Crystal	Symmetry	Functional	⟨dNN⟩ (Sc site, 6-fold coordination) [Å]
Sn2Sc2Se5	Cm	r2SCAN	2.785
Sc4SSeTe4	C2/m	PBE+D3(BJ)	2.785
AuScCl4	C2/m	PBE+D3(BJ)	2.511
Ge2Sc2SeTe4	Cm	r2SCAN	2.911
thortveitite-type scandium pyrosilicate	-	r2SCAN	2.131